{"formula": "As2B5Ga3N6", "sg": "Pmm2", "case": "in the unit cell of Al3B5N6As2", "xc": "r2SCAN+D3(BJ)", "average DOS within approximately ±0.4 eV of the Fermi level [states/eV per atom]": 0.195}
{"formula": "AlGa2N2Sb", "sg": "P63mc", "case": "at 0.5 GPa", "xc": "rev-vdW-DF2", "remark": "doubtful", "average DOS within approximately ±0.4 eV of the Fermi level [states/eV per atom]": 0.203}
{"formula": "PtSe8TiZr2", "sg": "P2/m", "case": "at 3 GPa", "xc": "HSE06+D3(BJ)", "average DOS within approximately ±0.4 eV of the Fermi level [states/eV per atom]": 0.072}
{"formula": "Magnéli phase O17Ti9", "case": "+1% (010) biaxial strain", "xc": "DFT (r2SCAN)", "average DOS within approximately ±0.4 eV of the Fermi level [states/eV per atom]": 0.530, "strain energy per atom [meV atom⁻¹]": 2.434, "direction-averaged in-plane stress σ_ip (positive for tension) [GPa]": 3.554}
{"formula": "B6ScV2", "sg": "P6/mmm", "case": "P6/mmm configuration, 50% heteroatomic pairs", "xc": "DFT (r2SCAN)", "average DOS within approximately ±0.4 eV of the Fermi level [states/eV per atom]": 0.301}
{"formula": "Co12PdRu3", "sg": "P-6m2", "xc": "DFT (r2SCAN)", "average DOS within approximately ±0.4 eV of the Fermi level [states/eV per atom]": 0.912, "spin polarization around the Fermi energy [%]": -38.20, "largest single-site spin moment (m_max) [μ_B]": 1.950}
{"formula": "CdGe2Hg3P8Si2", "sg": "C2", "xc": "DFT (r2SCAN)", "average DOS within approximately ±0.4 eV of the Fermi level [states/eV per atom]": 0.161}
{"formula": "Pb3Ti5", "sg": "P63/mcm", "case": "uniaxially strained by -1.2% along [0001]", "xc": "mBEEF", "average DOS within approximately ±0.4 eV of the Fermi level [states/eV per atom]": 0.940}